Computed values

Cd2ZnS3 in Cm
functional: r2SCAN meta-GGA
a-axis length: 14.98 Å
lattice parameter b: 4.022 Å
lattice parameter c: 9.650 Å

Mg3Zn4O7 in C2
functional: r2SCAN meta-GGA
a-axis length: 10.14 Å
lattice parameter b: 4.562 Å
lattice parameter c: 7.225 Å

BaRh2Zn in R-3m, Rh-site Ag, 25% Ag
functional: r2SCAN meta-GGA
a-axis length: 4.478 Å
lattice parameter c: 16.53 Å
doped-site bond distance d_avg, averaged over the 7 nearest neighbours: 2.767 Å
ΔV/V (per-atom volumes): 1.704 %

HgAsP in P3m1
functional: r²SCAN+D3(BJ)
a-axis length: 3.410 Å
lattice parameter c: 7.442 Å